Simulation summary

ordered In0.5Ga0.5N [No. 115], Pb_In center, under -0.5% of biaxial strain in the (001) plane (on the ordered crystal's own axes), 1 in 8 by DFT (PBE) (remark: doubtful: it includes the strain energy of another functional's geometry) → substitution energy 2.10 eV
4H-SiC [No. 186], Ga_Si center (site 2 of 2), 1 in 16 by DFT (PBE) (remark: doubtful: it includes the strain energy of another functional's geometry) → substitution energy 2.56 eV